DFT results

[DFT (PBEsol)] BaTiO3–CaTiO3 perovskite superlattice with (111) orientation, 1/1 period, free-standing, rhombohedral R3, a_pc ≤ b_pc ≤ c_pc (remark: not checked against measurements): mean Ti polar displacement along the a axis = 0.107 Å, mean Ti polar displacement along the b axis = 0.107 Å, average polar displacement of Ti along c = 0.107 Å
[LAK on r²SCAN geometries] amorphous In-Ga-Zn oxide (In:Ga:Zn = 3:1:1), O atom (bonded to 3 In, 1 Ga and 1 Zn; to 1 In, 1 Ga and 1 Zn without the defect; 3.82 Å from the defect) at an O vacancy (charge +2; the missing O was bonded to 1 In, 1 Ga and 1 Zn; nearest metals In at 2.1 Å, Ga at 2.1 Å, Zn at 2.4 Å, In at 3.2 Å and Ga at 3.3 Å) (remark: such values missed their lab check; a learned potential made the glass; the sign means little, as η is near 1): ¹⁷O quadrupolar coupling constant C_Q = -2.56 MHz
[harmonic transition-state theory on r²SCAN+rVV10//rev-vdW-DF2] elementary step cyclo[CH2CHCHCH2CHCHCHCH]* + O* -> cyclo[CH2CHCHCHCHCHCHCH]* + OH* on the Rh(100) surface (remark: the same calculation in rev-vdW-DF2 missed its lab check on barriers): base-10 logarithm of the per-site forward rate constant in s⁻¹ at 200 °C and unit coverages = 0.9, base-10 logarithm of the per-site forward rate constant in s⁻¹ at 300 °C and unit coverages = 2.9, base-10 logarithm of the per-site forward rate constant in s⁻¹ at 400 °C and unit coverages = 4.3, log10 of the reverse reaction rate per site in s⁻¹ at unit coverages and 300 °C = -1.4
[r²SCAN ΔSCF] amorphous mixed oxide of indium, gallium and zinc in the atomic proportions 5:1:6, O atom (of a hydroxyl; neighbours Zn at 1.99 Å (which has 4 O), Zn at 1.99 Å (4 O), In at 2.49 Å (4 O); H at 0.971 Å; 0.97 Å from the defect) at interstitial H (charge -1; as a hydroxyl; nearest metals Zn at 2.4 Å, Zn at 2.4 Å, In at 2.6 Å, In at 2.7 Å and Ga at 3.1 Å) (remark: a learned potential made the glass; it may ionize in a larger cell; metals trap two of the electrons, and in HSE06 such forms are almost never as stable as charge +1; without the cell's charged background, about 0.2 eV higher per unit of positive charge): O 1s core-level shift (CLS) from the mean O binding energy in the pristine film = 1.54 eV